an adatom of Ga on free-standing monolayer 2H-WSe2 by rev-vdW-DF2 (remark: not checked against measurements) → charge-neutral formation energy relative to the elemental solid of Ga 1.67 eV
pair of substitutional O atoms on adjacent top and bottom Se sites in freestanding monolayer 2H-MoSe2 by rev-vdW-DF2 (remark: not checked against measurements) → neutral-state formation energy with gaseous O2 and solid selenium as the reference phases -3.45 eV